With r²SCAN+rVV10, we obtain for a (001)-oriented slab of silver chloride (about 11 Å thick, with K for the outermost Ag) a calculated E_gap of 2.1 eV.

With DFT-PBE, we obtain for a SnGeO4(010) slab (space group P2_1/c) (4.7 Å film) a specific surface energy of 0.9 J/m^2.

With DFT-PBE, we obtain for O incorporated on the Cl sublattice (site 1 of 3) in Ag2Na3Cl5 (space group C2/m) (1 in 15) a substitution energy E_sub of 2.7 eV.

With DFT-PBEsol, we obtain for Te3Se5 (space group Pm-3m) (remark: doubtful: the cell and its end members may not have kept one structure) a ΔE_mix vs. Pm-3m Te and Pm-3m Se of -4.824 meV atom⁻¹.

Calculations on an Al3GaO6(11-20) slab (space group R-3) (9.7 Å film) with DFT-PBEsol yield an average nearest-neighbor distance of 1.822 Å, a slab thickness d between the centres of the outermost atoms of 9.128 Å and a minimum interatomic distance of 1.698 Å.

Calculations on a CuPt-ordered GaInP2(11-20) slab (space group R3m) (8.0 Å film) with PBEsol+D3(BJ) yield an IP of 5.3 eV.

Calculations on the (010) surface of Ta2O5 (space group Cmmm) (6.5 Å film) with HSE06@PBE yield an IP of 6.8 eV.

As measured, WN (phase not stated) has a work function of 5 eV. With r²SCAN+rVV10, we obtain for the (11-20) surface of δ-WN (space group P-6m2) (5.7 Å film) an electron work function of 4.7 eV.

With HSE06@PBE, we obtain for Hg2Mg3ZnSe6 (space group P1) a calculated E_gap of 1.9 eV.

Calculations on Sb substituting for Sn in SnCdSeTe (space group R3m) (1 in 7) with r²SCAN+SOC (remark: doubtful: it includes the strain energy of another functional's geometry) yield a substitution energy E_sub of 0.7 eV.

With MACE-MPA-0 (machine-learned potential), we obtain for an indium monotelluride(110) slab (space group Fm-3m) (13.1 Å film) a specific surface energy of 0.2 J/m^2.

With DFT-PBE, we obtain for Sc incorporated on the Nb sublattice (site 2 of 2) in NbSiC2 (space group P3m1) (1 in 8) a substitution energy E_sub of 0.0 eV.